Calculated properties

trigonal NiAgCu4 (space group #164) by MACE-MPA-0 (machine-learned potential) -> GH 45.50 GPa, Young's modulus (Voigt–Reuss–Hill average) 122.0 GPa, elastic constant C11 211.3 GPa, elastic constant C12 101.1 GPa, elastic constant C13 77.90 GPa, elastic constant C33 214.9 GPa
tetragonal TaPt (110) (space group #123), slab thickness = 5.9 Å by PBEsol -> E_vac − EF 4.58 eV
rhombohedral ScVO3 (space group #161) by PBEsol -> magnetic moment 0.40 Bohr magnetons per atom
hexagonal Hf3C2Sn (space group #194), Bi_Sn defect, on 1 of 6 sublattice sites by r²SCAN+SOC (remark: doubtful: it includes the strain energy of another functional's geometry) -> substitution energy 0.85 eV
orthorhombic CoNiSnSb (space group #51) by HSE06 -> mean density of states in a window of roughly ±0.4 eV centred on EF 0.332 states/eV per atom, maximum phonon frequency at Γ (simulation cell) 290.5 1/cm
monoclinic CoNi2Al4 (100) (space group #12), slab thickness = 13.1 Å by r2SCAN -> surface energy σ 1.67 J/m^2
monoclinic potassium ditungstate (010) (space group #14), slab thickness = 20.6 Å by PBEsol -> electron affinity (EA) 3.44 eV
hexagonal BeLa3CrS7 (space group #173), V_S[0] defect (site 1 of 3), 24-atom simulation cell by DD-r²SCANH (remark: not the ground state) -> calculated maximum gap around the Fermi energy 1.226 eV, calculated occupied-unoccupied gap 0.596 eV, net spin magnetisation per cell 8 Bohr magnetons, maximum local spin moment 3.667 Bohr magnetons
triclinic ordered Al0.5Ga1.5Ge2O7 (space group #1) by PBEsol -> electron effective mass 0.32 m_0
VSnS2Se2 (space group P-3m1), Ga substituting for V, 1 in 4 by HSE06 (remark: doubtful: it includes the strain energy of another functional's geometry) -> substitution energy 1.96 eV
tetragonal ScZr12Al3 (space group #123) by r2SCAN -> unit-cell edge length a 4.422 Å, cell parameter along the c axis 17.70 Å
monoclinic ordered In0.875Ga0.125P0.75Sb0.25 (space group #8), V_P[0] defect (site 4 of 4), 32-atom simulation cell by r2SCAN -> average outward breathing displacement of the defect's nearest neighbours -0.124 Å, largest displacement magnitude among host-lattice atoms 0.442 Å
Au5Ga2Ge2 (space group C2/m) by PBEsol (remark: without LO-TO splitting) -> highest-frequency Γ mode without LO–TO splitting 214 1/cm
monoclinic ordered InP0.5Sb0.5 (space group #6), V_P[0] defect (site 2 of 3), 24-atom supercell, referenced to the pure elements by r2SCAN -> formation energy 2.60 eV
rhombohedral YRhAl4Ge2 (space group #166), Rh_Ge[0] defect, 32-atom simulation cell by r2SCAN -> average outward breathing displacement of the defect's nearest neighbours -0.071 Å, largest displacement magnitude among host-lattice atoms 0.079 Å
orthorhombic Nb2MoVS8 (space group #44), P_S defect (site 1 of 4), on 1 of 16 sublattice sites by r²SCAN+D3(BJ)-ATM -> mean density of states in a window of roughly ±0.4 eV centred on EF 0.585 states/eV per atom
K2HOBr (space group P21/m), (010) surface, 8.4 Å film by r²SCAN+D3(BJ)-ATM -> ionisation energy 5.25 eV
monoclinic MgY2F8 (001) (space group #12), slab thickness = 8.6 Å by r2SCAN -> surface energy σ 0.78 J/m^2
Sb2TaVO8 (space group Cm) by MS0 -> directional harmonic mean hole mass ⟨1/mh*⟩⁻¹ 3.434 m_0
orthorhombic BaCu2P2 (space group #67) by HSE06 -> mean density of states in a window of roughly ±0.4 eV centred on EF 0.288 states/eV per atom
triclinic ordered PtSe1.5S0.1Te0.4 (space group #1) by HSE06+D3(BJ) -> mean density of states in a window of roughly ±0.4 eV centred on EF 0.171 states/eV per atom
monoclinic AlTaSe4 (space group #10) by rev-vdW-DF2 -> average volume per atom 23.3 Å3/atom
hexagonal Hf2Mo3Si (space group #194), V_Mo[0] defect, 36-atom supercell, referenced to the pure elements by OFR2 (remark: doubtful: it includes the strain energy of another functional's geometry) -> formation energy 2.85 eV
rhombohedral Ta2W5 (space group #166) by r²SCAN+SOC -> average volume per atom 16.4 Å3/atom
orthorhombic cobalt(II) chromate (110) (space group #63), slab thickness = 13.4 Å by r²SCAN+rVV10 (remark: doubtful: it includes the strain energy of another functional's geometry) -> surface energy σ 1.71 J/m^2
triclinic ordered MoVS3.5Se0.5 (space group #1), Sb_S defect (site 1 of 7), on 1 of 14 sublattice sites by MS-PBEl -> mean density of states in a window of roughly ±0.4 eV centred on EF 0.497 states/eV per atom
tetragonal Ta3Ni2 (space group #139), Ta_Ni[0] defect, supercell of 25 atoms, under tantalum-rich conditions by r²SCAN+SOC -> formation energy 1.25 eV
rhombohedral Cs5CuBi2 (space group #166) by HSE06 -> calculated band gap 0.96 eV
hexagonal Sr5Mg (10-10) (space group #189), slab thickness = 18.2 Å by BLYP -> calculated band gap 0.00 eV
monoclinic WMo2S5Te (space group #8), isolated sheet, 2-layer stack by rVV10 -> cleavage energy Ecl 0.49 J/m^2
Ge2Si3C3 (space group Amm2) by PBEsol -> unit-cell edge length a 3.256 Å, unit cell dimension b 6.827 Å, cell parameter along the c axis 9.560 Å
tetragonal CdHg2S3 (100) (space group #119), slab thickness = 6.2 Å by HSE06 -> ⟨dNN⟩ 2.492 Å, slab thickness d between the centres of the outermost atoms 4.469 Å, shortest interatomic distance d_min 2.460 Å